Crystal  Space group  Theory  Result  observed
Mg2HfRu2  I4/mmm  r²SCAN  density 8.44 g/cm³; energy above competing phases 84 meV/atom; cohesive energy 4.81 eV/atom; states at Fermi level 0.70 per eV per atom  -
AuTaS2  P-6m2  r²SCAN  density 9.88 g/cm³; energy above competing phases 2 meV/atom; cohesive energy 5.22 eV/atom; states at Fermi level 0.09 per eV per atom  -
LuSe2S  Cmcm  vdW-DF3-opt2  density 7.19 g/cm³; energy above competing phases -16 meV/atom; states at Fermi level 0.15 per eV per atom  -
B2 AgBr  -  r²SCAN  density 6.88 g/cm³; energy above competing phases 180 meV/atom; cohesive energy 2.38 eV/atom  AgBr (Fm-3m): density 6.49 g/cm³, cohesive energy 2.55 eV per atom
Rb2HfBr6  P63mc  r2SCAN+rVV10  density 4.69 g/cm³; energy above competing phases 8 meV/atom; cohesive energy 3.77 eV/atom  -
BaB2S4  I422  r2SCAN+rVV10  density 3.22 g/cm³; energy above competing phases 33 meV/atom; cohesive energy 5.01 eV/atom  -
NaSr4  P63/mmc  r²SCAN  density 2.30 g/cm³; energy above competing phases 37 meV/atom; cohesive energy 1.62 eV/atom; states at Fermi level 0.98 per eV per atom  -
ThRhAlSi  Cmcm  r²SCAN  density 8.40 g/cm³; cohesive energy 5.86 eV/atom; states at Fermi level 0.654 per eV per atom  -
Cs2SnBiAs  Pbam  r²SCAN  density 4.86 g/cm³; energy above competing phases 12 meV/atom; cohesive energy 2.46 eV/atom  -
WO2  Pbcn  r²SCAN  density 10.97 g/cm³; energy above competing phases 51 meV/atom; cohesive energy 6.60 eV/atom; states at Fermi level 0.17 per eV per atom  WO2 (P21/c): density 10.8 g/cm³; WO2 (monoclinic, P21/c): cohesive energy 6.6854 eV per atom (0 K)
OsBe2  P63/mmc  r²SCAN  density 12.04 g/cm³; energy above competing phases 46 meV/atom; cohesive energy 5.52 eV/atom; states at Fermi level 0.58 per eV per atom  -
RbAu2  Fd-3m  r²SCAN  density 11.10 g/cm³; energy above competing phases 90 meV/atom; cohesive energy 2.76 eV/atom; states at Fermi level 0.30 per eV per atom  -